Computed values

Pd$_3$RuSi$_2$Ge$_2$ [No. 6] by revTPSS (remark: doubtful: it includes the strain energy of another functional's geometry) -> energy of mixing from RuPd3Ge4 and RuPd3Si4 in the Pm structure 23.64 meV/atom